Simulation summary

r2SCAN meta-GGA predicts that BiMgSbTeO₈ (space group #5) has a mean atomic volume of 12.1 Å^3/atom.
r2SCAN meta-GGA predicts that BePt4S5 (space group I-4m2) has a mean atomic volume of 17.8 Å^3/atom.